First-principles data

a free-standing (001) film of 6 cation layers cut from polar orthorhombic (Pca21) Hf0.5Zr0.5O2, polar axis c, Hf and Zr in alternate planes, 1×2 cell, with 2 × (OH⁻ added on the positive face and H⁺ added on the negative face), doped with 2 Ga for Hf and 1 O vacancy per 53 Å² cell, dopants in the outermost cation layer at the polarization's negative face by r2SCAN on r2SCAN+rVV10 geometries (remark: not checked against measurements; includes a lasting rearrangement of the host) -> solution energy per Ga from beta-Ga<sub>2</sub>O<sub>3</sub>, precipitating monoclinic HfO<sub>2</sub> -0.099 eV per Ga